Calculated properties

| compound | system | method | remark | initial-state In 1s binding-energy shift (relative to its element's mean in the defect-free film) [eV] | initial-state In 1s binding-energy shift (relative to the same atom without the defect) [eV] |
|---|---|---|---|---|---|
| amorphous InGaZnO4 (cooled at 3 K/ps) | In atom (with a share of the trapped electrons; neighbours O at 2.13, 2.15, 2.18 and 2.53 Å; nearest metal In at 2.82 Å; 3.31 Å from the defect) at interstitial H (charge -1; as a hydroxyl; nearest metals In at 2.3 Å, Ga at 2.5 Å, In at 2.5 Å, Ga at 2.8 Å and Zn at 3.0 Å) | r2SCAN | not checked against measurements; a learned potential made the glass; metals trap two of the electrons, and in HSE06 such forms are almost never as stable as charge +1; without the cell's charged background, about 0.2 eV higher per unit of positive charge; with the core hole its sign may differ | 0.03 | 0.27 |